Calculated properties

Task: estimate the rev-vdW-DF2 result for SrHgSi [P63/mmc] (remark: without LO-TO splitting).
Answer: maximum zone-center phonon frequency (no LO-TO splitting) 254 1/cm

Q: What does GGA-PBEsol give for LaNi5Al2 [I4/mmm]?
A: The E<sub>f</sub> is -0.4 eV atom⁻¹.

Task: estimate the GGA-PBEsol result for Au<sub>6</sub>Sb<sub>3</sub>Te<sub>2</sub>Se [No. 8] (remark: without LO-TO splitting).
Answer: maximum zone-center phonon frequency (no LO-TO splitting) 152 1/cm

Task: estimate the DFT-LDA result for NiCuAl [Imm2].
Answer: calculated band-gap energy 0.0 eV

Task: estimate the r2SCAN meta-GGA result for TiSn [No. 194] (keeping the TiGe lattice).
Answer: near-Fermi-level density of states (DOS, window half-width ≈ 0.2 eV) 0.503 states/eV per atom and average Fermi velocity 3.576 10⁵ m/s

Q: What does GGA-PBEsol give for Pt<sub>3</sub>GeSi<sub>2</sub> [No. 21]?
A: The density ρ is 12.44 g/cc, the mean NN distance is 2.480 Å, the lattice parameter along the a axis is 5.702 Å, the unit-cell parameter b is 5.808 Å, the unit-cell parameter c is 5.755 Å and the mean distance d<sub>avg</sub> of the 4 nearest atoms from the Ge site is 2.531 Å.

Q: What does DD-r2SCANH give for K<sub>2</sub>CaCdSb<sub>2</sub> [No. 115]?
A: The calculated direct band gap is 1.670 eV.

Task: estimate the r2SCAN meta-GGA result for Mg<sub>4</sub>IrCuGe<sub>2</sub> [No. 187].
Answer: E<sub>f</sub> -0.3 eV atom⁻¹

Task: estimate the GGA-PBEsol result for Al<sub>2</sub>CTe [No. 122].
Answer: calculated direct band gap 0.613 eV

Task: estimate the SevenNet-0 (machine-learned potential) result for K<sub>3</sub>RbCdAs<sub>2</sub> [No. 160].
Answer: compression modulus 12 GPa

Q: What does PET-MAD-S 1.6 (machine-learned potential) give for Zr<sub>3</sub>TiIn<sub>2</sub>C<sub>2</sub> [No. 156]?
A: The polycrystalline shear modulus in the Voigt-Reuss-Hill approximation is 76.69 GPa, the Young's modulus (Voigt–Reuss–Hill average) is 183.7 GPa, the single-crystal elastic constant C11 is 225.5 GPa, the single-crystal elastic constant C12 is 51.90 GPa, the single-crystal elastic constant C13 is 45.01 GPa and the single-crystal elastic constant C33 is 181.3 GPa.

Task: estimate the GGA-PBEsol result for CsTlO2 [R-3m] (-1.5% biaxial strain in the (0001) plane).
Answer: lowest ω<sub>opt</sub>(Γ) (< 0 if imaginary) 51.80 1/cm, mean electronic dielectric constant ε<sub>∞</sub> 5.574 and mean long-wavelength refractive index 2.361

Task: estimate the HSE06 hybrid DFT result for Ba4SeS2Te [Pmmm].
Answer: calculated direct band gap 2.639 eV

Task: estimate the r2SCAN meta-GGA result for Cs<sub>5</sub>AuI<sub>4</sub> [No. 139].
Answer: density ρ 3.972 g/cc, mean NN distance 3.800 Å, lattice parameter along the a axis 5.456 Å, unit-cell parameter c 38.45 Å and mean distance d<sub>avg</sub> of the 6 nearest atoms from the I site 3.866 Å

When Au (Fm-3m) is measured, the Young's modulus is 78 GPa (293 K), the longitudinal speed of sound is 3240 m/s, or 3.24 km/s (293 K, hard-drawn) and the transverse speed of sound is 1220 m/s, or 1.22 km/s. When Au (fcc, Fm-3m) is measured, the shear modulus is 27 GPa and the Poisson's ratio is 0.425 (293 K).
Task: estimate the PET-OMAD-S (machine-learned potential) result for hcp gold.
Answer: polycrystalline shear modulus in the Voigt-Reuss-Hill approximation 26.12 GPa, Young's modulus (Voigt–Reuss–Hill average) 74.35 GPa, total energy with respect to the face-centered cubic phase 5.08 meV per atom, polycrystalline Poisson's ratio ν (Hill average) 0.423, polycrystalline longitudinal sound velocity 3.189 km/s and v<sub>t</sub> (polycrystal) 1.164 km/s

Q: What does PET-OMat-S (machine-learned potential) give for NiCuAl2 [P4/mmm]?
A: The single-crystal elastic constant C44 is 102.7 GPa, the polycrystalline Poisson's ratio ν (Hill average) is 0.321, the polycrystalline longitudinal sound velocity is 6.052 km/s, the v<sub>t</sub> (polycrystal) is 3.106 km/s and the θ<sub>D</sub> from the mean sound velocity is 446.0 K.

Task: estimate the r2SCAN meta-GGA result for TlHGeF<sub>6</sub> [No. 1] (remark: doubtful).
Answer: harmonic mean of the directional hole effective masses 2.245 mₑ

Task: estimate the GGA-PBEsol result for Mn<sub>5</sub>Fe [No. 189].
Answer: compression modulus 314 GPa

Task: estimate the r2SCAN meta-GGA result for Y<sub>2</sub>Ni<sub>2</sub>Te [No. 187].
Answer: E<sub>f</sub> -0.9 eV atom⁻¹

Task: estimate the MACE-MPA-0 (machine-learned potential) result for ordered In0.25Ga0.25Al0.5As0.5Sb0.5 [P2, no. 3].
Answer: compression modulus 53 GPa

Q: What does r2SCAN meta-GGA give for Mg3CdO4 [Pmmm] (+0.75% uniaxial strain along [100])?
A: The lattice parameter along the a axis is 3.083 Å, the unit-cell parameter b is 4.370 Å, the unit-cell parameter c is 6.202 Å, the density ρ is 4.955 g/cc, the mean NN distance is 2.127 Å and the minimum distance from Mg to its nearest neighbors is 2.073 Å.

Q: What does GGA-PBEsol give for TaVSi<sub>2</sub>As<sub>2</sub> [No. 99]?
A: The single-crystal elastic constant C33 is 340.5 GPa, the single-crystal elastic constant C44 is 94.10 GPa, the polycrystalline Poisson's ratio ν (Hill average) is 0.226, the polycrystalline longitudinal sound velocity is 6.228 km/s, the v<sub>t</sub> (polycrystal) is 3.704 km/s and the θ<sub>D</sub> from the mean sound velocity is 496.1 K.

Q: What does AM05 give for CsRbCdSnCl<sub>6</sub> [No. 146]?
A: The harmonic mean of the directional hole effective masses is 0.660 mₑ.

Task: estimate the GGA-PBEsol result for LiHSe (lithium hydrogen selenide) [No. 40].
Answer: static dielectric constant 5

Q: What does GGA-PBEsol give for HfPtGe<sub>2</sub> [No. 129]?
A: The V/N is 17 Å3/atom.

When ZnSe (F-43m) is measured, the electronic permittivity is 5.7 and the refractive index is 2.66 (at 588 nm).
Task: estimate the GGA-PBEsol result for ZnSe (zinc selenide) [No. 160] (remark: doubtful).
Answer: mean electronic dielectric constant ε<sub>∞</sub> 7.293 and mean long-wavelength refractive index 2.700

Task: estimate the WC result for YZrN<sub>2</sub> [No. 12].
Answer: near-Fermi-level density of states (DOS, window half-width ≈ 0.4 eV) 0.249 states/eV per atom

Task: estimate the r2SCAN+rVV10 result for SnGeTe<sub>3</sub> [No. 162].
Answer: near-Fermi-level density of states (DOS, window half-width ≈ 0.4 eV) 0.318 states/eV per atom

Task: estimate the SCAN result for Ag3Sn [Pmm2] (remark: doubtful).
Answer: average Fermi velocity 10.17 10⁵ m/s

Q: What does GGA-PBEsol give for NaRbAu<sub>2</sub> [No. 123]?
A: The lowest ω<sub>opt</sub>(Γ) (< 0 if imaginary) is 49.87 1/cm.

Q: What does rSCAN give for TiAuZn<sub>2</sub> [No. 225]?
A: The V/N is 15 Å3/atom.

Q: What does optB88-vdW give for β-Ge3N4 [P63/m] (at 15 GPa)?
A: The V/N is 12 Å3/atom.